First-principles data

We ran DFT-PBEsol on In2GaAlS5O (Cm) (-2.4% uniaxial strain along [010]) and found that its strain energy per atom is 4.393 meV per atom and its uniaxial stress (tension positive) is -3.081 GPa.

When SnSiO4 (P2, no. 3) (+2% biaxial strain in the (001) plane) is calculated with SevenNet-0 (machine-learned potential), the strain energy per atom is 1.645 meV per atom and the mean in-plane normal stress in the tension-positive convention is 0.822 GPa.

When Ni3Sn4 (C2/m, no. 12) (+1.5% biaxial strain in the (001) plane, other dimensions held) is calculated with SevenNet-0 (machine-learned potential), the strain energy per atom is 5.005 meV per atom and the mean in-plane normal stress in the tension-positive convention is 2.837 GPa.

When Ni8Ge3Si5 (Pm) (-2.25% biaxial strain in the (001) plane) is calculated with PET-OMat-S (machine-learned potential), the strain energy per atom is 9.267 meV per atom and the mean in-plane normal stress in the tension-positive convention is -5.318 GPa.

We ran DFT (LDA) on a 2D sheet of Zr2SnPtSe8 (+0.8% uniaxial strain along a shortest lattice vector) and found that its strain energy per atom is 0.244 meV per atom and its 2D uniaxial stress σ (positive in tension) is 0.343 N/m.

When Ni4TiSiO8 (F-43m, no. 216) (+1.6% uniaxial strain along [001], other dimensions held) is calculated with SevenNet-l3i5 (machine-learned potential), the strain energy per atom is 1.910 meV per atom and the uniaxial stress (tension positive) is 3.701 GPa.

When α-LiAlO2 (R-3m, no. 166) (+1% biaxial strain in the (11-20) plane, other dimensions held) is calculated with DFT (LDA), the strain energy per atom is 1.570 meV per atom and the mean in-plane normal stress in the tension-positive convention is 3.761 GPa.

When Ge3Si7 (R3m, no. 160) (+3% biaxial strain in the (0001) plane, other dimensions held) is calculated with DFT-PBE, the strain energy per atom is 22.73 meV per atom and the mean in-plane normal stress in the tension-positive convention is 5.392 GPa.

We ran DFT-PBE on Nb6AsP5 (C2, no. 5) (+1% uniaxial strain along [100]) and found that its strain energy per atom is 1.735 meV per atom and its uniaxial stress (tension positive) is 3.509 GPa.

We ran PET-MAD-S 1.6 (machine-learned potential) on YScAl4N6 (Cm) (-0.75% biaxial strain in the (001) plane) and found that its strain energy per atom is 1.087 meV per atom and its mean in-plane normal stress in the tension-positive convention is -2.420 GPa.

When Fe2Ni (P-3m1) (+1% biaxial strain in the (0001) plane) is calculated with EAM (force field), the strain energy per atom is 2.101 meV per atom and the mean in-plane normal stress in the tension-positive convention is 2.854 GPa.

When rhombohedral BaTiO3 (+4.5% biaxial strain in the (0001) plane) is calculated with WC, the strain energy per atom is 44.54 meV per atom and the mean in-plane normal stress in the tension-positive convention is 11.36 GPa.

When GeSiO4 (Cmmm, no. 65) (-1% biaxial strain in the (100) plane) is calculated with DFT-PBE, the strain energy per atom is 3.908 meV per atom and the mean in-plane normal stress in the tension-positive convention is -6.694 GPa.

When double perovskite Sr2MgWO6 (I4/m, no. 87) (-0.8% uniaxial strain along [001]) is calculated with PET-OMat-S (machine-learned potential), the strain energy per atom is 0.475 meV per atom and the uniaxial stress (tension positive) is -1.469 GPa.

When CoFe (Pm-3m) (+1% uniaxial strain along [111]) is calculated with EAM (force field), the strain energy per atom is 1.069 meV per atom and the uniaxial stress (tension positive) is 2.957 GPa.

We ran DFT-PBEsol on InGa2AlP4 (Cm) (+4.5% shear strain between [010] and [001]) and found that its strain energy per atom is 5.971 meV per atom and its shear stress is 1.981 GPa.

We ran PET-OMat-S+D3(BJ) (machine-learned potential) on sinoite (Si2N2O) (+3% biaxial strain in the (010) plane) and found that its strain energy per atom is 21.20 meV per atom and its mean in-plane normal stress in the tension-positive convention is 9.592 GPa.

We ran GFN1-xTB (tight binding) on In3AlP4 (R3m, no. 160) (+2% biaxial strain in the (0001) plane, other dimensions held) and found that its strain energy per atom is 9.375 meV per atom and its mean in-plane normal stress in the tension-positive convention is 2.853 GPa.

We ran DFT-r2SCAN on TaNb3As2P2 (Cm) (+1% biaxial strain in the (001) plane) and found that its strain energy per atom is 2.902 meV per atom and its mean in-plane normal stress in the tension-positive convention is 2.897 GPa.

We ran Tersoff (force field) on Ge3Si5 (Amm2, no. 38) (+2% biaxial strain in the (100) plane, other dimensions held) and found that its strain energy per atom is 10.96 meV per atom and its mean in-plane normal stress in the tension-positive convention is 4.009 GPa.

When InAl2N3 (Cmc21, no. 36) (+1.5% uniaxial strain along [001], other dimensions held) is calculated with PET-OMat-S (machine-learned potential), the strain energy per atom is 2.274 meV per atom and the uniaxial stress (tension positive) is 3.959 GPa.

When Sb2SSeI2 (Pmn21) (+3.6% shear strain between [100] and [001]) is calculated with PBE+D3(BJ), the strain energy per atom is 2.663 meV per atom and the shear stress is 0.788 GPa.

When ZrNbW2N4 (Pmm2, no. 25) (-1.5% biaxial strain in the (001) plane) is calculated with PET-OMat-S (machine-learned potential), the strain energy per atom is 8.778 meV per atom and the mean in-plane normal stress in the tension-positive convention is -8.768 GPa.

When TaNbCN (Pmm2, no. 25) (+2% uniaxial strain along [010]) is calculated with PET-OMat-S (machine-learned potential), the strain energy per atom is 6.158 meV per atom and the uniaxial stress (tension positive) is 8.907 GPa.

When ZrTiGeSi3 (C2, no. 5) (-2% biaxial strain in the (001) plane) is calculated with PET-OMat-S (machine-learned potential), the strain energy per atom is 10.94 meV per atom and the mean in-plane normal stress in the tension-positive convention is -5.696 GPa.

When CuAu-ordered Ga2PAs (P-4m2) (-0.5% uniaxial strain along [001]) is calculated with DFT-PBE, the strain energy per atom is 0.143 meV per atom and the uniaxial stress (tension positive) is -0.408 GPa.

When TiO2(B) (C2/m) (-0.8% biaxial strain in the (001) plane) is calculated with Buckingham (force field), the strain energy per atom is 1.876 meV per atom and the mean in-plane normal stress in the tension-positive convention is -3.197 GPa.

We ran PET-OMAD-S (machine-learned potential) on LaAgPb5 (P4/mmm) (+0.75% biaxial strain in the (001) plane) and found that its strain energy per atom is 0.347 meV per atom and its mean in-plane normal stress in the tension-positive convention is 0.252 GPa.

When Al2SnO5 (P-1, no. 2) (+0.8% biaxial strain in the (001) plane) is calculated with SevenNet-l3i5 (machine-learned potential), the strain energy per atom is 0.916 meV per atom and the mean in-plane normal stress in the tension-positive convention is 1.664 GPa.

We ran SevenNet-0 (machine-learned potential) on B20 FeSi (-1.6% uniaxial strain along [111]) and found that its strain energy per atom is 1.621 meV per atom and its uniaxial stress (tension positive) is -2.954 GPa.

When La2TaSbO8 (Cm, no. 8) (+2% biaxial strain in the (010) plane, other dimensions held) is calculated with DFT-PBEsol, the strain energy per atom is 8.668 meV per atom and the mean in-plane normal stress in the tension-positive convention is 4.920 GPa.

We ran SevenNet-l3i5 (machine-learned potential) on LaMnO3 (Pnma, no. 62) (+1.6% biaxial strain in the (001) plane) and found that its strain energy per atom is 3.587 meV per atom and its mean in-plane normal stress in the tension-positive convention is 2.787 GPa.